Computed values

the InLaMgSr (110) surface [#99] (13.9-Å-thick slab) was studied in rVV10, where its calculated energy band gap equals 0.00 eV.

the SnRu5Ti4 (110) surface [#123] (6.5-Å-thick slab) was studied in DFT (r2SCAN), where its specific surface energy equals 2.37 J m⁻².